ωB97X-D3(BJ) gives gaseous TaCl4(OAc) (name: (acetato)tetrachlorotantalum) a largest Cl-Ta-O angle of 156 degrees and a O-Ta-O angle of 60 degrees. ωB97X-D3(BJ) predicts that gaseous TaCl4(OSiH3)⁺ (doublet, cation of: tetrachloro(siloxo)tantalum) has a largest Cl-Ta-O angle of 106 degrees.